Calculated properties

Ru2 Ta1 V1(110) (#123), thickness t = 4.1 Å
functional: rSCAN
remark: doubtful: it includes the strain energy of another functional's geometry
surface energy per unit area: 2.67 J m⁻²

KNa3Te2 (P-4m2)
functional: PBE
remark: doubtful
directionally averaged hole effective mass (harmonic mean): 0.892 m_0

Hf1 S1 Se1 (#156), neutral Se on the S site (SeS), 27-atom supercell at +1.5% equibiaxial strain parallel to (0001), pure elements as reservoirs
functional: PBE+D3(BJ)
defect formation energy: 0.54 eV

α-Ga2O3 (R-3c), (0001) surface, 9.1 Å film
functional: PW91
remark: doubtful: it includes the strain energy of another functional's geometry
surface energy per unit area: 1.19 J m⁻²